- Li₇BiS₂(201̄) surface [C2/m]: r2SCAN meta-GGA E_surf 0.47 J m⁻²
- La₂₃TcO₂₅(O₂)₁₁F(021) surface [Pm]: r2SCAN meta-GGA (remark: may be polar) E_surf 0.69 J m⁻²
- Hg₃Al₂C(101̄1) surface [P6₃/mmc]: r2SCAN meta-GGA E_surf 0.65 J m⁻²
- AcVO₄(110) surface [P2₁/c]: r2SCAN meta-GGA E_surf 0.55 J m⁻²
- GeO₂(101) surface [I4₁/amd]: r2SCAN meta-GGA E_surf 0.94 J m⁻²
- NiIn₈Se₇(101̄7) surface [R3m], spin-paired calculation: r2SCAN+rVV10 E_surf 0.47 J m⁻²
- Th₄Ru₃(211) surface [I4̄3d]: r2SCAN meta-GGA E_surf 1.25 J m⁻²
- Zr₂TiN(001) surface [Immm]: r2SCAN meta-GGA E_surf 1.87 J m⁻²
- Sc(SH)S [I41md], (110) surface: r2SCAN meta-GGA E_surf 0.42 J m⁻²
- Ni₃Si(202̄1) surface [P6₃/mmc], spin-paired calculation: r2SCAN meta-GGA E_surf 2.25 J m⁻²
- Ba2Gd5Sb3Te4 [P3m1], (0001) surface: r2SCAN meta-GGA E_surf 0.74 J m⁻²
- Ti₃TaIr₂O(210) surface [Fd3̄m]: r2SCAN meta-GGA E_surf 2.52 J m⁻²
- CsGa3Th3Te3 [C2/m], (001) surface, another cut: r2SCAN+rVV10 E_surf 0.41 J m⁻²
- CsAgTe(021̄) surface [P1̄]: r2SCAN+rVV10 E_surf 0.34 J m⁻²
- filled skutterudite BaIr₄As₁₂(301) surface: r2SCAN+rVV10 E_surf 1.19 J m⁻²
- Sc₁₅VReRu₈Pt₇(101̄4) surface [R3m]: DFT (PBEsol) E_surf 2.01 J m⁻²
- Y₉Hf₁₀N₂₀(012) surface [P1̄]: r2SCAN meta-GGA E_surf 1.38 J m⁻²
- Zr₂Mn₂FeAl(011) surface [Cmcm]: r2SCAN meta-GGA E_surf 1.96 J m⁻²
- K₃TaO₄(110) surface [Pmn2₁]: r2SCAN meta-GGA E_surf 0.25 J m⁻²
- NaSc₇V₇O₂₈(ClO₄) [Fmm2], (010) face: r2SCAN meta-GGA E_surf 0.51 J m⁻²
- TiO(NO₃)₂(310) surface [C2/c]: r2SCAN+U+rVV10 E_surf 0.12 J m⁻²
- Ruddlesden-Popper Sr₂ZrO₄(100) surface [I4/mmm]: r2SCAN meta-GGA E_surf 0.99 J m⁻²
- CNS2F5 [P-1], (010) surface: r2SCAN+rVV10 E_surf 0.10 J m⁻²
- Cs₂ZrSnTe₄(101) surface [Pbcm]: r2SCAN+rVV10 E_surf 0.36 J m⁻²
- BaPb₂S₃(011) surface [Immm]: r2SCAN+rVV10 E_surf 0.50 J m⁻²
- Ta₂SiC(101̄2) surface [P6₃/mmc]: r2SCAN meta-GGA E_surf 2.47 J m⁻²
- KGdN₂H₂(101̄7) surface [R3̄m]: r2SCAN meta-GGA E_surf 0.25 J m⁻²
- KSn6Ge24MoTe32 [R3m], (10-14) surface: r2SCAN+rVV10 (remark: perhaps lowered by a distortion) E_surf 0.33 J m⁻²
- Nb₁₅MoCo₁₆Sn₁₆(100) surface [I4̄3m], spin-paired calculation: r2SCAN meta-GGA E_surf 2.39 J m⁻²
- Hf2VSi2 [P4/mbm], (101) surface: r2SCAN meta-GGA E_surf 2.47 J m⁻²
- Cu₂BeSiTe₃Se(100) surface [P1]: r2SCAN meta-GGA E_surf 0.41 J m⁻²
- Ta2Te3S [P-3m1], (0001) surface: r2SCAN+rVV10 E_surf 0.19 J m⁻²